DFT results

Calculations on Sr4MnP4 (P42/nmc) with r2SCAN+rVV10 yield an elastic constant (C11) of 81.1 GPa, an elastic constant (C12) of 42.9 GPa, an elastic constant (C13) of 30.1 GPa, an elastic constant (C33) of 92.7 GPa, an elastic constant (C44) of 24.9 GPa and an elastic constant (C66) of 38.9 GPa.

With DFT-r2SCAN, we obtain for Mo₃V₃W₂ (Immm) an elastic constant (C44) of 140 GPa, an elastic constant (C55) of 79.7 GPa and an elastic constant (C66) of 69.4 GPa.

With DFT-r2SCAN, we obtain for CeHf3O8 (P-1) an elastic constant (C24) of 29.7 GPa, an elastic constant (C25) of -6.6 GPa, an elastic constant (C26) of -16.7 GPa, an elastic constant (C34) of 16.4 GPa, an elastic constant (C35) of 14.6 GPa and an elastic constant (C36) of -40.3 GPa.

Calculations on AgHfO₅P (C2/c) with DFT-r2SCAN yield an elastic constant (C46) of 4.0 GPa.

Calculations on Ba₂BiGa₁₁O₂₀ (Cm) with DFT-r2SCAN yield an elastic constant (C46) of 1.2 GPa.

With DFT-r2SCAN, we obtain for Nb2In5 (P4/mbm) an elastic constant (C11) of 170 GPa, an elastic constant (C12) of 60.9 GPa, an elastic constant (C13) of 52.9 GPa, an elastic constant (C33) of 234 GPa, an elastic constant (C44) of 58.6 GPa and an elastic constant (C66) of 60.1 GPa.

With r2SCAN+U, we obtain for BaVO3 (P1) an elastic constant (C11) of 228 GPa, an elastic constant (C12) of 78.3 GPa, an elastic constant (C13) of 53.7 GPa, an elastic constant (C22) of 240 GPa, an elastic constant (C23) of 53.8 GPa and an elastic constant (C33) of 249 GPa.

Calculations on CrIn₂Se₆Zr₂ (C2/m) with r2SCAN+rVV10 yield an elastic constant (C46) of -3.8 GPa.

Calculations on BaZnAsF (P4/nmm) with DFT-r2SCAN yield an elastic constant (C11) of 112 GPa, an elastic constant (C12) of 25.6 GPa, an elastic constant (C13) of 37.8 GPa, an elastic constant (C33) of 75.7 GPa, an elastic constant (C44) of 34.2 GPa and an elastic constant (C66) of 25.4 GPa.

Calculations on Bi₅S₂Se₅ (C2/m) with r2SCAN+rVV10 yield an elastic constant (C11) of 58.5 GPa, an elastic constant (C12) of 43.3 GPa, an elastic constant (C13) of 23.8 GPa, an elastic constant (C22) of 71.0 GPa, an elastic constant (C23) of 23.2 GPa and an elastic constant (C33) of 59.0 GPa.

Calculations on Ca₂N₄TaY (P2/m) with DFT-r2SCAN yield an elastic constant (C44) of 117 GPa, an elastic constant (C55) of 98.0 GPa, an elastic constant (C66) of 142 GPa, an elastic constant (C15) of 9.7 GPa, an elastic constant (C25) of 7.1 GPa and an elastic constant (C35) of -5.3 GPa.

With DFT-r2SCAN, we obtain for Ca4Au10In3 (Cmce) an elastic constant (C44) of 26.0 GPa, an elastic constant (C55) of 31.1 GPa and an elastic constant (C66) of 31.0 GPa.

With r2SCAN+rVV10, we obtain for (C₄H₁₀O₂N)Cl·H₂O (P1) an elastic constant (C44) of 6.8 GPa, an elastic constant (C55) of 11.9 GPa, an elastic constant (C66) of 6.5 GPa, an elastic constant (C14) of -1.5 GPa, an elastic constant (C15) of -0.3 GPa and an elastic constant (C16) of -3.7 GPa.

With DFT-r2SCAN, we obtain for Pd₁₁V (Cmmm) an elastic constant (C44) of 85.9 GPa, an elastic constant (C55) of 91.2 GPa and an elastic constant (C66) of 95.4 GPa.

With r2SCAN+rVV10, we obtain for BaFe₂Se₃ (Pmc2₁) an elastic constant (C44) of 22.6 GPa, an elastic constant (C55) of 19.1 GPa and an elastic constant (C66) of 24.5 GPa.

Calculations on Ca₃Ir (Cmcm) with r2SCAN+rVV10 yield an elastic constant (C11) of 69.6 GPa, an elastic constant (C12) of 30.5 GPa, an elastic constant (C13) of 29.5 GPa, an elastic constant (C22) of 28.9 GPa, an elastic constant (C23) of 18.6 GPa and an elastic constant (C33) of 66.9 GPa.

With DFT-r2SCAN, we obtain for YZn₂ (Imma) an elastic constant (C44) of 44.9 GPa, an elastic constant (C55) of 59.1 GPa and an elastic constant (C66) of 43.6 GPa.

With DFT-r2SCAN, we obtain for Al₃FeZr₂ (P6₃/mmc) an elastic constant (C11) of 237 GPa, an elastic constant (C12) of 62.8 GPa, an elastic constant (C13) of 59.1 GPa, an elastic constant (C33) of 252 GPa and an elastic constant (C44) of 94.7 GPa.

Calculations on Bi4O7 (P-1) with DFT-r2SCAN yield an elastic constant (C45) of -12.6 GPa, an elastic constant (C46) of -0.3 GPa and an elastic constant (C56) of 4.7 GPa.

With DFT-r2SCAN, we obtain for Ag₄Al₃Zn₂ (C2/m) an elastic constant (C11) of 180 GPa, an elastic constant (C12) of 70.4 GPa, an elastic constant (C13) of 75.3 GPa, an elastic constant (C22) of 130 GPa, an elastic constant (C23) of 67.1 GPa and an elastic constant (C33) of 160 GPa.

With r2SCAN+rVV10, we obtain for C₁₈H₁₄F₄N₂O₂ (P1̄) an elastic constant (C11) of 23.8 GPa, an elastic constant (C12) of 20.0 GPa, an elastic constant (C13) of 13.6 GPa, an elastic constant (C22) of 49.6 GPa, an elastic constant (C23) of 19.0 GPa and an elastic constant (C33) of 20.3 GPa.

With r2SCAN+rVV10, we obtain for As₅Ca₈I (I4̄) an elastic constant (C11) of 92.5 GPa, an elastic constant (C12) of 21.7 GPa, an elastic constant (C13) of 20.0 GPa, an elastic constant (C33) of 102 GPa, an elastic constant (C44) of 26.9 GPa and an elastic constant (C66) of 22.2 GPa.

With DFT-r2SCAN, we obtain for AgAl₅La₂ (Cmcm) an elastic constant (C44) of 27.2 GPa, an elastic constant (C55) of 57.4 GPa and an elastic constant (C66) of 41.7 GPa.

Calculations on FHMgO (Pnma) with DFT-r2SCAN yield an elastic constant (C11) of 165 GPa, an elastic constant (C12) of 50.3 GPa, an elastic constant (C13) of 43.9 GPa, an elastic constant (C22) of 184 GPa, an elastic constant (C23) of 30.0 GPa and an elastic constant (C33) of 105 GPa.